| formula | system | method | remark | binding energy (positive if bound) relative to interstitial H 4.3 Å into the amorphous SiO2 (Fermi level at mid-gap of amorphous Al2O3) [eV] |
|---|---|---|---|---|
| V_O with added H near the a-Al$_{2}$O$_{3}$/a-SiO$_{2}$ interface | at a depth of 0.5 Å in amorphous SiO$_{2}$ from interface 1 | DFT-r2SCAN | one site in one model; an unsure charge correction; not checked against measurements | 1.23 |